Simulation summary

Ti3VSi3Ge (Pm) (+1% (010) biaxial strain) was studied in GGA-PBEsol, where its distance from V to its farthest first-shell neighbor equals 3.139 Å and its (010) out-of-plane strain equals -0.986 %.
V2TaNbO8 (Immm) was studied in GGA-PBE, where its distance from V to its farthest first-shell neighbor equals 2.037 Å.
HfVB2 (Pmn21) was studied in GGA-PBEsol, where its distance from V to its farthest first-shell neighbor equals 2.301 Å.
WVO4 (P2/m) (uniaxial [001] strain of -0.75%) was studied in GGA-PBE, where its distance from V to its farthest first-shell neighbor equals 1.996 Å and its mean strain normal to the load axis equals 0.263 %.
V2NbMoO8 (Cmmm) (uniaxial [001] strain of +1.6%) was studied in GGA-PBEsol, where its distance from V to its farthest first-shell neighbor equals 1.968 Å and its mean strain normal to the load axis equals -0.455 %.
HfV3Si4 (Pmm2) (+2% (100) biaxial strain) was studied in GGA-PBE, where its distance from V to its farthest first-shell neighbor equals 3.039 Å and its (100) out-of-plane strain equals -3.864 %.
Pt2Mo-type VNi2 (uniaxial [100] strain of +1.5%) was studied in GGA-PBEsol, where its distance from V to its farthest first-shell neighbor equals 2.535 Å and its mean strain normal to the load axis equals -0.502 %.
V3Mn3Sn2 (Pm) (-1% uniaxial strain along [010]) was studied in GGA-PBEsol, where its distance from V to its farthest first-shell neighbor equals 3.134 Å and its mean strain normal to the load axis equals 0.302 %.